First-principles data

| Formula | Space group | Method | Theoretical band gap [eV] |
|---|---|---|---|
| NiBe3Al2 | Cmcm | DFT-r2SCAN | 0.00 |
| Na3PO4 | P-43n | DFT-HSE06 | 5.68 |